Calculated properties

DFT (PBE) predicts that K2NaLiAu4S4 (space group Imm2) (remark: doubtful: the cell and its end members may not have kept one structure) has an E_mix (ref. KNaAu2S2 and KLiAu2S2, both Amm2) of -2.414 meV/atom.